Simulation summary

Crystal	Functional	Remark	Adsorption energy referenced to the isolated gas-phase atom (negative if bound) [eV]
a single Ru adatom on Cu(100) with a quarter monolayer of Cl	r²SCAN+rVV10	this method missed its lab check on metal adatoms; the added element's arrangement is assumed	-4.118
one adsorbed Mo atom on a (0001)-oriented Ru substrate compressed by 1.5% along both in-plane directions	DFT (PBEsol)	the same calculation in r2SCAN+rVV10 missed its lab check on metal adatoms	-5.995
one adsorbed Ru atom on a (110)-oriented W substrate compressed by 1.5% along both in-plane directions	DFT (PBEsol)	the same calculation in r2SCAN+rVV10 missed its lab check on metal adatoms	-7.578
a single Pt adatom on Mo(110)	r²SCAN+rVV10	this method missed its lab check on metal adatoms	-6.681